Q: What does SevenNet-0 (machine-learned potential) give for Ba2Rh2Ga in R-3m (remark: without LO-TO splitting)?
A: The highest optical phonon frequency at Γ is 221 cm-1.

Task: estimate the r²SCAN result for FeCo2Ga in Fm-3m (+1.5% uniaxial strain along [111]).
Answer: lowest q = 0 optical phonon frequency ν_opt (minus sign if imaginary) 213.9 cm-1

Q: What does GGA-PBEsol give for Mg3Zn2 in No. 164?
A: The volume is 19.5 Å^3/atom.

Q: What does GGA-PBEsol give for MoSn2 in I4/mcm?
A: The ν_VRH is 0.237, the polycrystalline P-wave velocity is 5.163 km/s, the transverse wave speed c_T in a polycrystalline solid is 3.032 km/s and the θ_D from the mean sound velocity is 366.6 K.

Task: estimate the HSE result for rock-salt VC in Fm-3m (+3.38% shear strain between [110] and [001]).
Answer: calculated electronic band gap 0.00 eV
In experiments on unstrained VC (NaCl type, Fm-3m), the band gap is 0 eV (a metal, no gap).

Task: estimate the GGA-PBEsol result for Bi3SbO2Se4 in No. 8.
Answer: directional harmonic mean hole mass ⟨1/m_h*⟩⁻¹ 0.611 m0, arithmetic mean of the Voigt and Reuss shear moduli 20.13 GPa, modulus of elasticity (Hill average) 52.47 GPa, highest phonon frequency at q = 0 for the cell used in the calculation 490.9 cm-1, ν_VRH 0.304 and polycrystalline P-wave velocity 3.062 km/s

Task: estimate the HSE result for Ti2Rh4SiGe in No. 65 (+1.5% biaxial strain parallel to (001)).
Answer: volume 14.0 Å^3/atom

Q: What does HSE give for BaCaGa4O8 in No. 44?
A: The calculated electronic band gap is 4.93 eV.

Q: What does GGA-PBEsol give for Ag2ScSn in No. 123?
A: The volume is 19.2 Å^3/atom.

Task: estimate the PET-OMat-S (machine-learned potential) result for Cd6PtAg in Amm2.
Answer: volume 21.4 Å^3/atom

Q: What does GGA-PBEsol give for Hf4CN3 in No. 164?
A: The bulk resistivity at room temperature is 18.8 μΩ·cm.

Q: What does GGA-PBEsol give for TlPbGaCl6 in No. 143?
A: The volume is 26.1 Å^3/atom.